Simulation summary

SnWO5 (Pmm2) (at 8 GPa) was studied in DFT-LDA, where its electronic DOS in a window of about ±0.4 eV centered on the Fermi energy equals 0.135 states/eV per atom.

Within PBE+D3(BJ), ReHf3S4Se4 (P3m1) (at 4 GPa) is found to have an electronic DOS in a window of about ±0.4 eV centered on the Fermi energy of 0.339 states/eV per atom, a spin polarization around the Fermi energy of 2.52 % and a maximum site-projected spin moment of 0.179 Bohr magnetons.

B$_3$C$_3$MoNb$_5$ (P3m1) was studied in DFT (r2SCAN), where its electronic DOS in a window of about ±0.4 eV centered on the Fermi energy equals 0.417 states/eV per atom.

CHf$_3$N$_2$ (C2/m) was studied in AM05, where its electronic DOS in a window of about ±0.4 eV centered on the Fermi energy equals 0.245 states/eV per atom.

Within DFT (PBE), GaIn$_5$Sb$_6$ (C2/m) (at 1 gigapascals) (remark: doubtful) is found to have an electronic DOS in a window of about ±0.4 eV centered on the Fermi energy of 0.543 states/eV per atom.

Within DFT (PBEsol), Re3MoO12 (P4/mmm) (remark: doubtful) is found to have an electronic DOS in a window of about ±0.4 eV centered on the Fermi energy of 0.205 states/eV per atom.

Within DFT (PBEsol), La$_2$Pd$_2$SnZn (Pc) is found to have an electronic DOS in a window of about ±0.4 eV centered on the Fermi energy of 0.698 states/eV per atom.

Te2MoO9 (P4/mmm) (on the lattice of W2MoO9) was studied in revPBE, where its electronic DOS in a window of about ±0.4 eV centered on the Fermi energy equals 0.190 states/eV per atom.